DFT results

| crystal | space group | theory | volume [Å³ per atom] |
|---|---|---|---|
| NbTiS4 | C2/m | r²SCAN+rVV10 | 19.3 |
| SnCoLa3 | P-1 | r²SCAN | 28.9 |
| ordered Ti2Se2.5S0.5 | C2/m | r²SCAN | 19.7 |
| AgBSe2 | Cc | r²SCAN | 23.3 |